Simulation summary

the reaction CH3CO* → CH2CO* + H* on Ru(10-15) | r²SCAN+rVV10//rev-vdW-DF2 (remark: not checked against measurements) | reaction energy with each species adsorbed separately: -0.41 eV
amorphous phase of Si4O5N2, one Cl2 molecule, at the migration bottleneck of one glass model, inside a ring with 6 Si, 1 N and 5 O members, centred 1.95 Å from the nearest atom before gas insertion, tightest contact 2.65 Å from guest Cl to host O | transition-state theory on r²SCAN+rVV10 (remark: not checked against measurements; a learned potential made the glass; for the intact gas, which may also react with the glass; uncertain by an order of magnitude or more; a real film may be far more permeable) | log₁₀[P/(mol m⁻¹ s⁻¹ Pa⁻¹)] (that cell, dilute gas, 25 °C): -59.7 | log₁₀[P/(mol m⁻¹ s⁻¹ Pa⁻¹)] (that cell, dilute gas, 200 °C): -43.6 | log₁₀[P/(mol m⁻¹ s⁻¹ Pa⁻¹)] (that cell, dilute gas, 400 °C): -35.5 | log₁₀[P/(mol m⁻¹ s⁻¹ Pa⁻¹)] (that cell, dilute gas, 900 °C): -27.1
Ta (tantalum) (Im-3m), O_{i} migration, exposed to O2 at 1 bar, extrapolated from infinite dilution, ignoring compound formation | r²SCAN+rVV10 + harmonic transition-state theory on rescaled r²SCAN geometries and vibrations (remark: the same calculation in r2SCAN missed its lab check on diffusivities; beyond the dilute limit, so only a formal value) | log10 permeability in atoms/(m·s) at 100 °C: 60.9 | log10 permeability in atoms/(m·s) at 400 °C: 41.7 | log10 permeability in atoms/(m·s) at 800 °C: 32.8
TiO2 (rutile phase, 8-f.u. supercell, 2 Ti replaced with Zr), one quasi-random cell, stress-free, space group P1, the ideal rutile cell's axes a ≤ b, single domain at 0 K and fixed strain | DFT-LDA (remark: the same calculation in r2SCAN+rVV10 missed its lab check; a very soft mode makes the permittivity uncertain along one axis; the cell is polar, so this may be a frozen ferroelectric's response; undoped rutile TiO2 comes out much too soft) | orientationally averaged static dielectric constant: 188 | static dielectric constant ε0 in the a direction: 209 | b-axis static dielectric constant: 248 | c-axis static κ: 108
AlN (aluminum nitride), Cr in an interstitial position (Cr_{i}) | DD-RSH-CAM | closest chromium–nitrogen distance, charge state +3: 1.94 Å | closest chromium–nitrogen distance, charge state +2: 2.03 Å | closest chromium–nitrogen distance, charge state +1: 2.11 Å | closest chromium–nitrogen distance, charge state 0: 2.14 Å | closest chromium–nitrogen distance, charge state -2: 1.95 Å
atomic C on the Co/Si-terminated CoSi(100) surface, 1.3 C atoms/nm², most stable site | BEEF-vdW on rescaled rev-vdW-DF2 geometries (remark: the same calculation in rev-vdW-DF2 missed its lab check on pure metals; the clean slab may be magnetic) | C adsorption energy relative to gas-phase CH4 − 2 H2 (negative = exothermic): 2.78 eV
surface reaction MoOCl4_ads → MoCl4_ads + O_ads on Mo(110) with 5.3 × 10¹⁴ cm⁻² of preadsorbed NH, 1.12 nm² of surface per periodic cell | optB88-vdW//rev-vdW-DF2 (remark: the same calculation in rev-vdW-DF2 missed its lab check on clean surfaces' barriers; the layer rearranges into a higher form than its reference, and a lower one may exist) | apparent activation barrier, referenced to the gas-phase reactant: -5.47 eV | ΔETS relative to the clean surface (gas-phase reference for both): 0.39 eV
amorphous In-Ga-Zn oxide (In:Ga:Zn = 3:2:1), In atom (neighbours O at 2.13, 2.15, 2.16, 2.17, 2.18 and 2.42 Å; nearest metal Ga at 2.86 Å; 5.12 Å from the defect) at an O vacancy holding one H (charge 0; as H on metal; the missing O was bonded to 1 Ga and 3 Zn; nearest metals Zn at 1.7 Å, Ga at 1.8 Å, Zn at 2.0 Å, In at 3.2 Å and Ga at 3.5 Å) | HSE06 on r²SCAN geometries (remark: not checked against measurements; a learned potential made the glass; this method's Ga and In couplings were 30 to 70% too small in two measured radicals; the isotropic part lacks core polarization; this form is never the stable one in HSE06) | isotropic hyperfine parameter a for In-115: 42.2 MHz | ¹¹⁵In HFCC (smallest-magnitude principal component): 38.5 MHz | second-strongest principal hyperfine coupling to the indium-115 nucleus: 38.9 MHz | principal hyperfine parameter Aii of ¹¹⁵In (largest in magnitude): 49.3 MHz
aqueous conversion of [Fe(C3H4N2)(OH)(H2O)4]²⁺ (octahedral, sextet, ligand bound by 1 ring N, protonated at ring N) to [Fe(C3H4N2)(OH)(H2O)3]²⁺ (trigonal bipyramidal, sextet, ligand bound by 1 ring N, protonated at ring N), balanced by liquid water; ligand, in any protonation state: imidazole | LC-ωPBE-D3(BJ)/SMD//B3LYP-D4 with no outer waters (remark: not checked against measurements) | standard Gibbs energy difference (products − reactants) at 25 °C: 17.9 kJ mol⁻¹
adsorbate-free Cu (111) facet, F atom (bonded to Ta; F-Ta 1.88 Å; one of 4 alike) of intact adsorbed TaF5, areal coverage of 1.14 per square nanometer | PBEsol ΔSCF on r²SCAN+rVV10 geometries (remark: not checked against measurements) | F 1s XPS chemical shift from F in the 1.84 Å F–Ta bond of gas-phase TaF5 (work function of the adsorbate-free surface added): -3.74 eV
bare non-crystalline InGaZnO4, C atom (in C4H10Al; bonded to 2 H, C and Al; C-C 1.54 Å, C-Al 1.99 Å) of reacted AlEt3 (split into C4H10Al (on O) and C2H5 (on Ga)), areal coverage of 0.86 per square nanometer | PBEsol ΔSCF on r²SCAN+rVV10 geometries (remark: its lab check passed, but had no case like this; one small patch, and a learned potential made the glass; other products may be lower) | C 1s binding energy (referenced to the vacuum level of the adsorbate-free surface, calibrated to one measured line): 288.96 eV
HF adsorbate on CoSi2(111), Si-terminated | rev-vdW-DF2 | ΔZPE_ads: 0.03 eV | total net Bader charge summed over the adsorbate atoms: -0.09 e | adsorption-induced work function shift Δφ for a surface area of 1.12 nm² per adsorbate: 0.58 eV | top harmonic vibrational frequency of the adsorbed species: 3518 cm⁻¹